{"compound": "pristine (111) face of Cu2O", "system": "ordered monolayer of the phosphonic acid C11H26NO3P (R-PO(OH)2 → RPO3H* + H*, R = 11-aminoundecyl, H* on a surface anion), 3.23 molecules/nm², 1 per cell", "method": "r2SCAN+rVV10 on rev-vdW-DF2 geometries", "remark": "this kind of calculation missed its lab check; such changes were mostly too negative; a non-stoichiometric surface may be more stable; includes a rearrangement of the surface", "WF shift vs. uncoated substrate (flat-band vacuum-level step) [eV]": -1.66}
{"compound": "vacancy of S in free-standing monolayer MoSSe (Janus 2H)", "method": "r2SCAN+rVV10", "lowest-energy charge state for a mid-gap Fermi level [e]": 0.00}